DFT results

r²SCAN predicts that an O atom (bonded to 4 In; 3.31 Å from the defect) at an O vacancy holding two H (charge +2; as one H on metal and a hydroxyl; the missing O was bonded to 3 In; nearest metals In at 2.0 Å, In at 2.1 Å, In at 2.3 Å, Zn at 3.4 Å and In at 3.6 Å) in amorphous indium zinc oxide with an atomic In:Zn ratio of 5:1 (remark: not checked against measurements; a learned potential made the glass; without the cell's charged background, about 0.2 eV higher per unit of positive charge; with the core hole its sign may differ) has an initial-state O 1s core-level binding energy shift relative to the O average in the defect-free film of 0.33 eV and a change in the atom's initial-state O 1s binding energy on introducing the defect of 0.07 eV.
r²SCAN gives an O atom (bonded to 3 Ga; 3.85 Å from the defect) at interstitial H (charge -1; as a hydroxyl; nearest metals Ga at 2.4 Å, Zn at 2.6 Å, Zn at 2.7 Å, Zn at 2.8 Å and Zn at 2.8 Å) in amorphous gallium zinc oxide with an atomic Ga:Zn ratio of 1:5 (remark: not checked against measurements; a learned potential made the glass; metals trap two of the electrons, and in HSE06 such forms are almost never as stable as charge +1; includes a lasting rearrangement of the glass; without the cell's charged background, about 0.2 eV higher per unit of positive charge; with the core hole its sign may differ) an initial-state O 1s core-level binding energy shift relative to the O average in the defect-free film of 0.37 eV and a change in the atom's initial-state O 1s binding energy on introducing the defect of 0.04 eV.